Computed values

magnesium iron chromium oxide MgFe$_{2}$Cr$_{3}$O$_{8}$ (space group #160) | the RPA on the spins' coupling (on r2SCAN+U's orbitals) | E$_{AFM}$ − E$_{FM}$ (RPA): -44 meV per magnetic atom
strontium calcium oxide SrCa$_{2}$O$_{3}$ (space group #71) | r2SCAN | G-modulus: 72 GPa | elastic modulus: 176 GPa
calcium manganese oxide Ca$_{4}$MnO$_{5}$ (space group #12) | r2SCAN+U | calculated E$_{g}$: 3.46 eV
barium calcium oxide BaCa$_{2}$O$_{3}$ (space group #164) | r2SCAN | volume: 16.0 Å^3/atom
Pt-Cu compound Pt$_{5}$Cu$_{4}$ (space group #164) | r2SCAN | calculated E$_{g}$: 0.00 eV
O$_{2}$Rb$_{6}$Te (space group #225) | r2SCAN | bulk modulus B$_{0}$: 17 GPa
InPO$_{4}$·H$_{2}$O (space group #2) | r2SCAN+rVV10 | G-modulus: 44 GPa | elastic modulus: 108 GPa
As$_{4}$CdSi$_{2}$Zn (space group #82) | HSE06 | elastic modulus: 103 GPa | G-modulus: 41 GPa | volumetric elastic modulus: 72 GPa | universal anisotropy index: 0.54